{"compound": "Na7O2(PO4)", "space_group": "P213, #198", "system": "element: Na, temperature: 600, vacancies: 2", "method": "PET-OMAD corrected by PBEsol, by classical dynamics", "log₁₀ Dtr of Na (or upper bound) at 600 K for a vacancy fraction of 2% on its sublattice (classical MD, DFT-corrected potential) [cm²/s]": -5.51, "log₁₀ Na-ion conductivity (or upper bound) at 600 K with 2% Na vacancies from MD with a DFT-corrected potential [S/cm]": -0.46, "Arrhenius barrier E_act for Na diffusion at a vacancy fraction of 2% on Na sites, by MD with a DFT-corrected force field [eV]": 0.25}
{"compound": "α-Na3PO4", "space_group": "P-421c, #114", "system": "element: Na, temperature: 600, vacancies: 2", "method": "PET-MAD corrected by r2SCAN, by classical dynamics", "remark": "an upper limit", "log₁₀ Dtr of Na (or upper bound) at 600 K for a vacancy fraction of 2% on its sublattice (classical MD, DFT-corrected potential) [cm²/s]": -7.03, "log₁₀ σ_Na (ionic, 600 K, 2% of Na sites vacant, value or upper limit) [log₁₀ of S/cm]": -1.91}
{"compound": "NaTaWS4", "space_group": "Pmmn, #59", "system": "element: Na, temperature: 600, vacancies: 2", "method": "PET-MAD corrected by r2SCAN, by classical dynamics", "log₁₀ Dtr of Na (or upper bound) at 600 K for a vacancy fraction of 2% on its sublattice (classical MD, DFT-corrected potential) [cm²/s]": -5.25, "log₁₀ σ_Na (ionic, 600 K, 2% of Na sites vacant, value or upper limit) [log₁₀ of S/cm]": -0.64, "Arrhenius barrier E_act for Na diffusion at a vacancy fraction of 2% on Na sites, by MD with a DFT-corrected force field [eV]": 0.25}